Calculated properties

Compound	Space group	System	Method	Remark	Result
clean (100)-oriented TiN surface	-	reaction Ru(PhEt)(Et-chd) → Ru(PhEt)* + Et-chd* (Ru(PhEt)(Et-chd) = (1-ethyl-1,4-cyclohexadiene)(ethylbenzene)ruthenium) at a full inhibitor layer of pyridine (bound by pyridine → C5H4N* + ½ H2; 4.5 per nm²), less one molecule per cell,, at a gas pressure of 10 Pa, in a 1.78 nm² simulation cell	transition-state theory on optB88-vdW//r2SCAN+rVV10	not checked against measurements; from a constrained structure, not a true saddle; its electronic state is in doubt; with estimated vibrations	Arrhenius activation energy of the reaction from the adsorbed state (250 °C) 4.31 eV; log10 of the rate constant of the reaction from the adsorbed state in s⁻¹ (250 °C) -27.6
W2NiP3	C2/m	r2SCAN structure, axes b < c < a	r2SCAN + SOC + Boltzmann transport with a constant relaxation time	the same calculation in r2SCAN missed its lab check on Hall coefficients for a constant mean free path	ordinary weak-field Hall coefficient at 295 K (negative if electron-like) (averaged over directions) -1.37 ×10⁻¹⁰ m³/C
a-InGaZnO4	-	In atom (bonded to 6 O; to 5 O without the defect; 2.73 Å from the defect) at an O vacancy holding two H (charge 0; as one H on metal and a hydroxyl; the missing O was bonded to 3 In; nearest metals In at 2.0 Å, In at 2.1 Å, In at 2.3 Å, Zn at 3.0 Å and Zn at 3.2 Å)	LAK on r2SCAN geometries	such values missed their lab check, which had only other elements; a learned potential made the glass; it may ionize in a larger cell; includes a lasting rearrangement of the glass	quadrupole coupling C_Q of ¹¹⁵In 302 MHz
RuAl	Pm-3m	freestanding 0.78-nm-thick (111)-oriented thin film, 9 atomic layers thick, Al-terminated top and bottom, current in the [10-1] direction at 300 K	PBEsol on rescaled r2SCAN geometries	not checked against measurements	ballistic conductance per width (Fermi level shifted by -0.2 eV) 7.46 G₀/nm; ballistic conductance per width (Fermi level shifted by -0.1 eV) 6.39 G₀/nm; ballistic conductance per width (Fermi level shifted by +0.1 eV) 5.43 G₀/nm; ballistic conductance per width (Fermi level shifted by +0.2 eV) 6.46 G₀/nm
otherwise clean Si(001)-2×1 in which one As atom sits in the nearest like top site that has no bond to the site	-	reaction H* + H* → H2(g) (recombinative desorption) at neighbouring atoms of two dimers in one row (Si-H and Si-H), surface supercell of 2.36 nm²	HSE06-D3(BJ)//r2SCAN+rVV10	r2SCAN+rVV10 missed its lab check on barriers; a bare dimer is flat rather than buckled in some state	activation barrier 2.25 eV; reverse barrier (from the adsorbed products) 0.15 eV
the gas-phase protolysis RhCp(CO)2 + HCOOH → Rh(HCOO)(CO)2 + CpH	-	-	ωB97X-D3(BJ)	-	Rh-O distance (new bond in the first product) 2.11 Å; Rh-O Mayer bond order (new bond in the first product) 0.84; Hirshfeld charge on the Rh in the first product 0.28 e; H-C distance (new bond in the second product) 1.11 Å; H-C Mayer bond order (new bond in the second product) 0.92
amorphous oxide of In and Ga in the atomic ratio 1:5	-	O atom (bonded to 2 In and 2 Ga; 3.51 Å from the defect) at interstitial H (charge -1; as H on metal; nearest metals Ga at 1.7 Å, In at 2.0 Å, Ga at 3.1 Å, Ga at 3.2 Å and Ga at 3.2 Å)	LAK on r2SCAN geometries	such values missed their lab check; a learned potential made the glass; usually not the lowest form at this charge; includes a lasting rearrangement of the glass; the sign means little, as η is near 1	quadrupole coupling C_Q of ¹⁷O -2.37 MHz
aqueous reaction H2O + [B(OH)3(OSiH3)]⁻ → [B(OH)4]⁻ + SiH3(OH)	-	undissociated species, c = 1 mol/L, pure H2O as implicit solvent only	ωB97M-V/C-PCM//B3LYP-D4	checked against only a few measurements	Gibbs energy of reaction at 25 °C 11.4 kJ/mol